Simulation summary

Formula  Theory  Remark  Static relative permittivity
amorphous ITO (Sn:In = 60:40)  DFT-r2SCAN  a learned potential made the glass  14.821
amorphous Ti$_{21.1}$La$_{14.7}$O$_{64.2}$  DFT-r2SCAN  a learned potential made the glass  24.634